First-principles data

a-SiO₂ slab with 4.1 surface OH per nm², bis(ethylcyclopentadienyl)ruthenium adsorbed on a full inhibitor layer of butyl(dimethylamino)dimethylsilane (bound by SiMe2(nBu)(NMe2) + H* → SiC6H15* + C2H7N; 2.1 per nm²), cell footprint 1.45 nm² by r²SCAN+rVV10 (remark: not checked against measurements; one patch of a glass that a learned potential made; the slab has a lower form) => E_ads of the molecule (negative = bound) -0.73 eV